We ran r2SCAN on r2SCAN+rVV10 geometries on a Hf atom (bonded to 4 I, and to O of the surface) of intact adsorbed HfI4 on hydroxylated monoclinic HfO₂ (1̄11) facet with 2.3 terminal OH and 2.3 μ-OH groups per nm² (θ = 0.76 nm⁻²) (remark: at best metastable, as a reacted form is lower; a bond of the surface opens) and found that its Bader charge of Hf (ground state) is 2.17 e, its Bader charge of Hf (with the core hole, counting its charge) is 2.00 e and its adsorbate's gain of Bader electrons with the core hole (which overstates the charge transfer) is 0.32.